{"formula": "the reaction O2* → 2 O* on Si-terminated IrSi(011) (axes b < a < c)", "xc": "rev-vdW-DF2", "remark": "it probably has a faster way to split", "d(O–O) at the saddle point for the bond being cleaved [Å]": 1.65, "magnitude of the TS imaginary frequency with the slab atoms held fixed [cm⁻¹]": 387, "Bader charge on the adsorbate in the transition state (net) [e]": -1.70, "ZPE correction to the forward barrier [eV]": -0.03}
{"formula": "reaction O2* → 2 O* on Ir(111) precovered with 1.9 (MeCp) per nm²", "case": "1.61 nm² cell", "xc": "rev-vdW-DF2", "d(O–O) at the saddle point for the bond being cleaved [Å]": 1.68, "magnitude of the TS imaginary frequency with the slab atoms held fixed [cm⁻¹]": 371, "Bader charge on the adsorbate in the transition state (net) [e]": -0.97, "ZPE correction to the forward barrier [eV]": -0.03}
{"formula": "reaction O2* → 2 O* on Sc/Si-terminated ScSi(010) (axes c < a < b)", "xc": "rev-vdW-DF2", "remark": "the program warned about an electronic state; it probably has a faster way to split", "d(O–O) at the saddle point for the bond being cleaved [Å]": 1.57, "magnitude of the TS imaginary frequency with the slab atoms held fixed [cm⁻¹]": 177, "Bader charge on the adsorbate in the transition state (net) [e]": -1.46, "ZPE correction to the forward barrier [eV]": -0.05}
{"formula": "surface reaction O2_ads → 2 O_ads at the Al/Co-terminated (110) surface of CoAl", "xc": "rev-vdW-DF2", "remark": "it probably has a faster way to split", "d(O–O) at the saddle point for the bond being cleaved [Å]": 1.73, "magnitude of the TS imaginary frequency with the slab atoms held fixed [cm⁻¹]": 263, "Bader charge on the adsorbate in the transition state (net) [e]": -1.57, "ZPE correction to the forward barrier [eV]": -0.03}